First-principles data

Q: What does r2SCAN meta-GGA give for monoclinic AgAsS2 (P21)?
A: The electric field gradient Vzz at Ag is 8.69 ×10²¹ V/m², the ηQ(Ag) is 0.92, the electric field gradient Vzz at As is -17.9 ×10²¹ V/m², the ηQ(As) is 0.41, the absolute value of eQV_zz/h at the arsenic nucleus is 135 MHz and the highest zero-field quadrupole resonance frequency of the As nuclei is 69.2 MHz.

Q: What does r2SCAN meta-GGA give for orthorhombic Y4ZnInO (Cmcm)?
A: The average QTAIM atomic volume of Y is 18.3 Å^3, the average QTAIM atomic volume of Zn is 37.7 Å^3, the average QTAIM atomic volume of In is 43.6 Å^3 and the average QTAIM atomic volume of O is 13.4 Å^3.